Calculated properties

A surface Al atom (bonded to 2 F and 2 O, and to Cl of the adsorbate; 0.1 Å below the adsorbate-free surface's top heavy atom) beside intact adsorbed BCl3 on amorphous Al2O3 surface at a coverage of 7.2 F atoms per nm² (0.90 nm⁻² coverage) was studied in PBEsol ΔSCF on r²SCAN+rVV10 geometries (remark: its lab check passed, but had no case like this; one small patch, and a learned potential made the glass; the surface is metastable, as it has a lower form; partly dissociated, with a bond stretched by over 18%; its calibration, in a metal, may not carry over; at best metastable, as a reacted form is lower; a bond of the surface opens), where its binding energy E_b of the aluminum 2p3/2 level with respect to the vacuum level of the surface without adsorbates (calibrated to one measured line) equals 81.02 eV.